Simulation summary

Q: What does r2SCAN meta-GGA give for TiN (titanium nitride) [Fm-3m] (under uniaxial compression along [110], all other stress components relaxed) (remark: past the first instability in r2SCAN)?
A: The distance between the Ti-N neighbours that the load stretches most (at 20% compressive strain) is 2.117 Å, the distance between the Ti-N neighbours that the load stretches most (at 22% compressive strain) is 2.123 Å, the distance between the Ti-N neighbours that the load stretches most (at 23% compressive strain) is 2.132 Å, the distance between the Ti-N neighbours that the load stretches most (at 23.5% compressive strain) is 2.135 Å, the distance between the Ti-N neighbours that the load stretches most (at 24% compressive strain) is 2.139 Å and the distance between the Ti-N neighbours that the load stretches most (at 25.1% compressive strain) is 2.148 Å.